DFT results

wurtzite GaN (10$\bar{1}$0) slab model (space group P63mc, 6 cation layers, no substrate), 2×1 slab, coverage of 3 HF per 33 Å² on each face by r²SCAN+rVV10 (remark: not checked against measurements) -> mean cation Bader charge in cation layer 1 (counted from the surface, mean of both faces) 1.70 e, mean cation Bader charge in cation layer 2 (counted from the surface, mean of both faces) 1.62 e, mean cation Bader charge in cation layer 3 (counted from the surface, mean of both faces) 1.62 e
self-supporting (101)-cut sheet of orthorhombic HfO$_{2}$ (polar space group Pmn2_1, No. 31) made up of 6 layers of cations, indices referred to a 3.4 × 5.1 × 3.8 Å cell, clean surfaces, faces labeled by the as-cut polarization by r²SCAN+rVV10 (remark: not checked against measurements; the film left that phase as it relaxed, and what it became depends on the search) -> mean cation Bader charge in cation layer 1 (counted from the polarization's positive face) 2.59 e, mean cation Bader charge in cation layer 2 (counted from the polarization's positive face) 2.65 e, mean cation Bader charge in cation layer 3 (counted from the polarization's positive face) 2.65 e, mean cation Bader charge in cation layer 4 (counted from the polarization's positive face) 2.65 e, mean cation Bader charge in cation layer 5 (counted from the polarization's positive face) 2.65 e, mean cation Bader charge in cation layer 6 (counted from the polarization's positive face) 2.59 e
antipolar Pbca ZrO$_{2}$ (010) slab in vacuum (6 cation layers), +3% biaxially strained bare slab, indexed to a 10.1 × 5.3 × 5.1 Å cell by r²SCAN+rVV10 (remark: not checked against measurements; it may have no barrier to the lower form; only metastable) -> mean cation Bader charge in cation layer 1 (counted from the surface, mean of both faces) 2.60 e, mean cation Bader charge in cation layer 2 (counted from the surface, mean of both faces) 2.66 e, mean cation Bader charge in cation layer 3 (counted from the surface, mean of both faces) 2.68 e
a free-standing (100) film of 4 cation layers cut from polar orthorhombic (Pca21) Hf0.5Zr0.5O2, polar axis c, Hf and Zr in alternate planes, in-plane lattice relaxed, with areas as cut, bare, faces named by its polarization as cut by r²SCAN+rVV10 (remark: not checked against measurements; the film left that phase as it relaxed, and what it became depends on the search) -> mean cation Bader charge in cation layer 1 (counted from the polarization's positive face) 2.61 e, mean cation Bader charge in cation layer 2 (counted from the polarization's positive face) 2.65 e, mean cation Bader charge in cation layer 3 (counted from the polarization's positive face) 2.65 e, mean cation Bader charge in cation layer 4 (counted from the polarization's positive face) 2.61 e
a free-standing (112) film of 3 cation layers cut from anatase (I41/amd) TiO2, bare by r²SCAN+rVV10 (remark: not checked against measurements) -> mean cation Bader charge in cation layer 1 (counted from the surface, mean of both faces) 2.24 e, mean cation Bader charge in cation layer 2 (counted from the surface, mean of both faces) 2.35 e
wurtzite ZnO (11$\bar{2}$0) slab model (space group P63mc, 10 cation layers, no substrate), surface loading of 4 H$_{2}$O for every 29 Å² of each face by r²SCAN+rVV10 (remark: not checked against measurements) -> mean cation Bader charge in cation layer 1 (counted from the surface, mean of both faces) 1.32 e, mean cation Bader charge in cation layer 2 (counted from the surface, mean of both faces) 1.27 e, mean cation Bader charge in cation layer 3 (counted from the surface, mean of both faces) 1.27 e, mean cation Bader charge in cation layer 4 (counted from the surface, mean of both faces) 1.27 e, mean cation Bader charge in cation layer 5 (counted from the surface, mean of both faces) 1.27 e
free-standing (0001) film of 4 cation layers cut from hexagonal (P-3m1) La2O3, Miller indices referred to a 3.9 × 3.9 × 6.1 Å cell, 2×2 surface cell, 3 H$_{2}$O adsorbed per 53 Å² cell on each surface by r²SCAN+rVV10 (remark: not checked against measurements; the film left that phase as it relaxed, and what it became depends on the search; the phase may yet survive in DFT) -> mean cation Bader charge in cation layer 1 (counted from the surface, mean of both faces) 2.14 e, mean cation Bader charge in cation layer 2 (counted from the surface, mean of both faces) 2.11 e
freestanding 3-cation-layer (100) slab cleaved from bulk C2/m β-Ga$_{2}$O$_{3}$, indices defined for lattice constants 12.2, 3.0, 5.8 Å, nothing adsorbed by r²SCAN+rVV10 (remark: not checked against measurements) -> mean cation Bader charge in cation layer 1 (counted from the face with the higher vacuum level) 1.91 e, mean cation Bader charge in cation layer 2 (counted from the face with the higher vacuum level) 1.96 e, mean cation Bader charge in cation layer 3 (counted from the face with the higher vacuum level) 1.92 e